Simulation summary

crystal & system & method & remark & cross section at the 1st of 2 maxima in the O K-edge NEXAFS spectrum [Mb] & O K-edge XANES peak height (absolute cross section, 2nd of 2 peaks) [Mb] \\
\hline
a-In–Ga–Zn–O with cation ratio In:Ga:Zn = 10:1:1 & O atom (neighbours Zn at 1.91 Å (which has 4 O), In at 2.13 Å (6 O), In at 2.21 Å (5 O), In at 2.50 Å (6 O)), pristine, quenched model 7, 1 eV broadening, energies calibrated against the measured ZnO peak & LAK with a full core hole on r2SCAN geometries & not checked against measurements; a learned potential made the glass & 0.84 & 0.73 \\